{"formula": "monoclinic ZrO2", "case": "(V_O + H_i) complex, charge -2, spin 1/2, on the O site with 4 Zr at a mean 2.21 Å, about C1 symmetry, nucleus: Zr with 1 H at 1.98 Å and 6 O at 2.12 to 2.31 Å, 3.28 Å from the atom with the most spin", "xc": "PBEsol on HSE06 geometries", "remark": "hardly checked against measurements for such a metal; the orbital term is left out, and may be large; the isotropic part lacks core polarization", "⁹¹Zr dipolar hyperfine term T (A∥ = a_iso + 2T) [MHz]": -5.00}
{"formula": "ordered Hf0.5Zr0.5O2", "sg": "Pc, #7", "case": "(F_O + H_i) complex, polar orthorhombic phase, Hf and Zr in alternate (001) planes, charge +1, spin 1/2, on the O site with 1 Hf and 2 Zr at a mean 2.11 Å, about C1 symmetry, nucleus: Zr with 7 O at 2.07 to 2.21 Å, 3.34 Å from the atom with the most spin", "xc": "DD-PBE0 on HSE06 geometries", "remark": "hardly checked against measurements for such a metal; this charge is never the stable one; the orbital term is left out, and may be large; the isotropic part lacks core polarization", "⁹¹Zr dipolar hyperfine term T (A∥ = a_iso + 2T) [MHz]": -2.81}